Ir(111) (Fm-3m)/CdS(111)A (F-43m) interface; r2SCAN+rVV10 with HSE06 band edges (remark: this method failed a lab check: a barrier's change between two metals on one substrate); Schottky barrier Φ_n: 1.10 eV; Schottky barrier Φ_p: 1.01 eV
Al(111) (Fm-3m)/GaPO4(10-12) (P3121) interface, coincidence cell 2; r2SCAN+rVV10 with HSE06 band edges (remark: this method failed a lab check: a barrier's change between two metals on one substrate); Schottky barrier Φ_n: 2.37 eV; Schottky barrier Φ_p: 4.34 eV
Au(111) contact to single-layer GeS; r2SCAN+rVV10 with HSE06 band edges (remark: this method failed a lab check: a barrier's change between two contacts, against spectra); Schottky barrier Φ_n: 1.29 eV; Schottky barrier Φ_p: 1.11 eV
C2/c Pd5B2(100) on Fm-3m K2Te(111); r2SCAN+rVV10 with HSE06 band edges (remark: this method failed a lab check: a barrier's change between two metals on one substrate); Schottky barrier Φ_n: 0.829 eV; Schottky barrier Φ_p: 1.95 eV
Cmcm YGe3(010) on P-4m2 AlGaAs2(001) [zincblende (100)]; r2SCAN+rVV10 with HSE06 band edges (remark: this method failed a lab check: a barrier's change between two metals on one substrate); Schottky barrier Φ_n: 0.951 eV; Schottky barrier Φ_p: 0.799 eV
film of RhSi on InAs(110); r2SCAN with HSE06 band edges (remark: this method failed a lab check: a barrier's change between two contacts on one III–V crystal; this method failed a lab check: a barrier's change between two nitrides or other such compounds on Si or Ge); Schottky barrier Φ_n: -0.391 eV; Schottky barrier Φ_p: 0.640 eV
Bi(01-12) contact to single-layer PtSe2; r2SCAN+rVV10 with HSE06 band edges (remark: this method failed a lab check: a barrier's change between two contacts, against spectra); Schottky barrier Φ_n: 0.633 eV; Schottky barrier Φ_p: 1.11 eV
Au(111) (Fm-3m)/BeTe(111)A (F-43m) interface, coincidence cell 4; r2SCAN+rVV10 with HSE06 band edges (remark: this method failed a lab check: a barrier's change between two metals on one substrate); Schottky barrier Φ_n: 1.83 eV; Schottky barrier Φ_p: 0.559 eV
PdSi on Si(001); r2SCAN with HSE06 band edges; Schottky barrier Φ_n: 0.624 eV; Schottky barrier Φ_p: 0.495 eV
Ti3C2Cl2 contact to single-layer WSi2N4; r2SCAN+rVV10 with HSE06 band edges (remark: this method failed a lab check: a barrier's change between two contacts, against spectra); Schottky barrier Φ_n: 1.88 eV; Schottky barrier Φ_p: 0.818 eV
NiSb(10-11) (P63/mmc)/ZrO2(111) (P21/c) interface; r2SCAN+rVV10 with HSE06 band edges (remark: this method failed a lab check: a barrier's change between two metals on one substrate); Schottky barrier Φ_n: 1.47 eV; Schottky barrier Φ_p: 3.73 eV
Fm-3m Co(100) on Fm-3m NaCl(100); r2SCAN+rVV10 with HSE06 band edges (remark: this method failed a lab check: a barrier's change between two metals on one substrate); Schottky barrier Φ_n: 2.22 eV; Schottky barrier Φ_p: 4.47 eV
Ti3O(0001) (P-31c)/Mg3Sb2(0001) (P-3m1) interface; r2SCAN+rVV10 with HSE06 band edges (remark: this method failed a lab check: a barrier's change between two metals on one substrate); Schottky barrier Φ_n: -0.329 eV; Schottky barrier Φ_p: 0.846 eV
Al(111) (Fm-3m)/TiO2(100) (P42/mnm) interface; r2SCAN+rVV10 with HSE06 band edges (remark: this method failed a lab check: a barrier's change between two metals on one substrate); Schottky barrier Φ_n: 0.467 eV; Schottky barrier Φ_p: 2.91 eV
NiS(11-20) (R3m)/Li2Te(110) (Fm-3m) interface, coincidence cell 2; r2SCAN+rVV10 with HSE06 band edges (remark: this method failed a lab check: a barrier's change between two metals on one substrate); Schottky barrier Φ_n: 1.90 eV; Schottky barrier Φ_p: 1.02 eV
Fm-3m TiN(100) on P-3m1 CaCd2Sb2(10-11); r2SCAN+rVV10 with HSE06 band edges (remark: this method failed a lab check: a barrier's change between two metals on one substrate); Schottky barrier Φ_n: 0.165 eV; Schottky barrier Φ_p: 0.414 eV
Au(111) (Fm-3m)/SnO2(100) (P42/mnm) interface, coincidence cell 3; r2SCAN+rVV10 with HSE06 band edges (remark: this method failed a lab check: a barrier's change between two metals on one substrate); Schottky barrier Φ_n: -0.200 eV; Schottky barrier Φ_p: 3.05 eV [measured: Au on SnO2: Schottky barrier for electrons = 0.98 eV (298 K, photoresponse)]
Fm-3m Al(110) on P63/m Si3N4(10-10), fit 2; r2SCAN+rVV10 with HSE06 band edges (remark: this method failed a lab check: a barrier's change between two metals on one substrate); Schottky barrier Φ_n: 2.73 eV; Schottky barrier Φ_p: 3.06 eV
LaGa2(0001) (P6/mmm)/C(100) (Fd-3m) interface, coincidence cell 4; r2SCAN+rVV10 with HSE06 band edges (remark: this method failed a lab check: a barrier's change between two metals on one substrate); Schottky barrier Φ_n: 4.45 eV; Schottky barrier Φ_p: 0.859 eV
TiN(001) on TiO2(101) (rutile structure); r2SCAN+rVV10 with HSE06 band edges; Schottky barrier Φ_n: 0.282 eV
LaBi(100) (Fm-3m)/MgO(100) (Fm-3m) interface; r2SCAN+rVV10 with HSE06 band edges (remark: this method failed a lab check: a barrier's change between two metals on one substrate); Schottky barrier Φ_n: 3.36 eV; Schottky barrier Φ_p: 3.33 eV
NiSi2(111) contact to single-layer MoSe2; r2SCAN+rVV10 with HSE06 band edges (remark: this method failed a lab check: a barrier's change between two contacts, against spectra); Schottky barrier Φ_n: 0.710 eV; Schottky barrier Φ_p: 1.09 eV
Sb(01-15) (R-3m)/BaSrTi2O6(110) (I4mm) [perovskite (100)] interface; r2SCAN+rVV10 with HSE06 band edges (remark: this method failed a lab check: a barrier's change between two metals on one substrate); Schottky barrier Φ_n: 0.496 eV; Schottky barrier Φ_p: 2.81 eV
Al(100) (Fm-3m)/BaMgF4(010) (Cmc21) interface; r2SCAN+rVV10 with HSE06 band edges (remark: this method failed a lab check: a barrier's change between two metals on one substrate); Schottky barrier Φ_n: 2.36 eV; Schottky barrier Φ_p: 7.11 eV